Simulation summary

HSE06 hybrid DFT gives C2SiTi in P3m1, No. 156 (-0.5% axial strain in the [0001] direction) a calculated minimum direct band gap of 1.676 eV.
PBEsol+D3(BJ) predicts that BrF4K in I4/mcm, No. 140 has a calculated minimum direct band gap of 3.284 eV.
EAM (force field) predicts that WPt in P4/mmm (-3% uniaxial strain along [110]) has an E_strained − E_unstrained of -0.864 meV/atom and a uniaxial stress (tension positive) of 0.707 GPa.
PBE+D3(BJ) gives WMoS2Se2 in Cm (+0.8% uniaxial strain along [010]) a static dielectric constant κ of 13.4.
DFT-LDA gives Sr4MoWCr2O12 in I4/mmm (remark: not the ground state) a total magnetic moment per atom of 0.20 μB per atom.
PBE+U predicts that B4GdW in Pbam, No. 55 has an enthalpy of formation of -0.55 eV per atom.
MACE-MPA-0 (machine-learned potential) gives AlAuCa2O4 in P4/mmm, No. 123 a V/N of 13.0 Å^3/atom.
GGA-PBE predicts that Al2LaO6Y in R32, No. 155 ((0001) biaxial strain, ε∥ = -1.5%, ε⊥ = 0) has an effective mass of electrons of 1.20 mₑ.
PET-OMAD-S (machine-learned potential) gives Ge2Sn in P3m1, No. 156 a V/N of 26.6 Å^3/atom.
r2SCAN meta-GGA predicts that a two-dimensional crystal of AsGeSe (under an in-plane biaxial strain of +3%) has a lowest optical-branch frequency at the BZ center (negative for an imaginary mode) of 34.41 cm⁻¹.
SCAN predicts that InLi2Sb in P4/mmm, No. 123 ((001) biaxial strain, ε∥ = +2.4%, ε⊥ = 0) (remark: doubtful) has a N(E) within ~0.2 eV of EF of 0.285 states/eV per atom and a mean carrier speed at the Fermi energy of 10.54 10⁵ m/s.
SCAN gives Al2LuO6Y in P-3m1, No. 164 (+1.2% axial strain in the [0001] direction) an effective mass of electrons of 0.39 mₑ.
GGA-PBEsol gives MoRh in R-3m, No. 166 (-1% biaxial strain parallel to (0001)) a lattice strain Δd/d0 of the (0001) planes of 0.581 %.
PET-OMat-S (machine-learned potential) gives ordered CsPbBr2.5I0.5 in Cmmm, No. 65 (remark: without LO-TO splitting) a highest optical phonon frequency at Γ of 144 cm⁻¹.
GGA-PBE predicts that HfSi2 in I4/mmm, No. 139 has a mass density of 8.043 g/cc, an avg. NN distance rNN of 2.681 Å, an a-axis length of 3.273 Å, a lattice parameter c of 9.043 Å and a mean distance between the hafnium site and the 10 closest atoms of 2.854 Å. Experiment gives HfSi2 (C49, Cmcm) a density of 8030 kg/m³.
GGA-PBE predicts that ordered Sn0.5Si0.5O2 in I-4, No. 82 has a lowest optical-branch frequency at the BZ center (negative for an imaginary mode) of 116.4 cm⁻¹, an ε∞ (isotropic average) of 2.612, an isotropically averaged refractive index n(λ → ∞) of 1.616 and a birefringence n∥ − n⊥ relative to the optic axis of 0.020.
LDA (VWN) predicts that AgCo in P-6m2, No. 187 has a total magnetic moment per atom of 0.84 μB per atom.
DFT-LDA gives tetragonal CaO3Ti in I4/mcm, No. 140 a mass density of 4.192 g/cc, an avg. NN distance rNN of 2.018 Å, an a-axis length of 5.287 Å, a lattice parameter c of 7.707 Å and a mean distance between the calcium site and the 12 closest atoms of 2.685 Å. In the lab, CaO3Ti (I4/mcm) shows a = 5.498, c = 7.783 Å (tetragonal I4/mcm, high-temperature phase, above 1498 K transition). In the lab, CaO3Ti (perovskite, Pnma) shows a density of 4.01 g/cm³ (specific gravity).
GGA-PBE predicts that BaCu2Se4Sn in Ama2, No. 40 has a longest Se bond length in the first coordination shell of 2.614 Å.
r2SCAN+D3(BJ)-ATM predicts that AsB3Sb2 in P3m1, No. 156 has a calculated minimum direct band gap of 0.621 eV.
MACE-MPA-0 (machine-learned potential) gives La4O9Y2 in C2/m, No. 12 (+3% biaxial strain parallel to (001)) an E_strained − E_unstrained of 5.437 meV/atom and a mean in-plane stress σ∥ (positive = tensile) of 1.801 GPa.
HSE06@PBE predicts that BaO6PbZr2 in Amm2, No. 38 has a calculated bandgap of 5.00 eV.
DFT-LDA gives CoPd3 in C2/c, No. 15 a total magnetic moment per atom of 0.76 μB per atom. When CoPd3 (phase not stated) is measured, the saturation moment per atom is 0.85 μB (extrapolated to 0 K and infinite field, magnetic induction).
PET-MAD-S 1.6 (machine-learned potential) predicts that Ti2VCN2 in C2/m (C2/m order) has a K0 of 270 GPa.
DFT-LDA predicts that O3Pr2 in P6/mmm, No. 191 (remark: doubtful: it includes the strain energy of another functional's geometry) has an E − E(P-3m1) of 254.9 meV/atom.
GGA-PBE gives ordered SrHf0.5Zr0.5O3 in P4/mbm, No. 127 (-2.4% biaxial strain parallel to (001)) an effective mass of electrons of 0.73 mₑ.
GGA-PBEsol predicts that LuAlZr2O7 in Imma (remark: doubtful) has a directional harmonic mean hole mass ⟨1/mh*⟩⁻¹ of 1.018 mₑ.
MACE-MPA-0 (machine-learned potential) predicts that HfNbGe2Si2 in C2 (remark: without LO-TO splitting) has a highest optical phonon frequency at Γ of 309 cm⁻¹.
HSEsol gives ordered MgZr0.5Ti0.5S3 in R3, No. 146 (-2% axial strain in the [11-20] direction) a calculated bandgap of 1.86 eV.
GGA-PBEsol predicts that B2NP in P3m1, No. 156 has a C44 of 167.4 GPa.
GGA-PBEsol predicts that Pb6O in P-31c (-2% biaxial strain in the (0001) plane) has an a-axis length of 5.946 Å, a lattice parameter c of 11.95 Å, a mass density of 11.43 g/cc, an avg. NN distance rNN of 2.527 Å, a distance from oxygen to the closest atom in its first coordination shell of 2.527 Å and a longest O bond length in the first coordination shell of 2.527 Å.
SevenNet-0 (machine-learned potential) predicts that HgPbSeTe in R3m, No. 160 has a V/N of 38.7 Å^3/atom.